Calculated properties

1. CH3C(CH)CHC(C)CH2* → CH3C(C)CHC(C)CH2* + H* on Ru(10-15): harmonic transition-state theory on optB88-vdW//rev-vdW-DF2 (remark: the same calculation in rev-vdW-DF2 missed its lab check on barriers) log10 of the rate constant of the forward reaction in s⁻¹ at 200 °C 7.5, log10 of the rate constant of the forward reaction in s⁻¹ at 300 °C 8.5, log10 of the rate constant of the forward reaction in s⁻¹ at 400 °C 9.2, log10 of the reverse rate coefficient in s⁻¹ per surface site at 300 °C, for unit coverages of the reacting species -0.3
2. reaction Rh(acac)(CO)2* → Rh(acac)(CO)* + CO* on Rh(111) precovered with 10.2 H per nm², 1.57 nm² cell, acac: acetylacetonate: harmonic transition-state theory on RPBE//rev-vdW-DF2 (remark: may be too fast, as any rise to the separated fragments isn't counted) log10 of the rate constant of the forward reaction in s⁻¹ at 200 °C 10.1, log10 of the rate constant of the forward reaction in s⁻¹ at 300 °C 10.6, log10 of the rate constant of the forward reaction in s⁻¹ at 400 °C 11.0, base-10 logarithm of the reaction probability per incident gas molecule at 300 °C, if not blocked by the layer -5.6
3. elementary step CH3CH2OH* + F* → CH3CH2O* + HF* on Mo(110): harmonic transition-state theory on RPBE//rev-vdW-DF2 (remark: a lower minimum lies just before the saddle) log10 k_fwd (s⁻¹ per site, unit coverages) at 200 °C 9.1, log10 k_fwd (s⁻¹ per site, unit coverages) at 300 °C 9.8, log10 k_fwd (s⁻¹ per site, unit coverages) at 400 °C 10.3
4. reaction cyclo[CH(SiI2)CHCHCHCH]* → cyclo[CH(SiI)CHCHCHCH]* + I* on Si-terminated hexagonal MoSi2(10-11): harmonic transition-state theory on optB88-vdW//rev-vdW-DF2 (remark: the same calculation in rev-vdW-DF2 missed its lab check on barriers; the surface itself rearranges; no saddle, as the path falls straight to the products) log10 of the rate constant of the forward reaction in s⁻¹ at 200 °C 6.7, log10 of the rate constant of the forward reaction in s⁻¹ at 300 °C 7.6, log10 of the rate constant of the forward reaction in s⁻¹ at 400 °C 8.1, log10 of the reverse rate coefficient in s⁻¹ per surface site at 300 °C, for unit coverages of the reacting species -1.4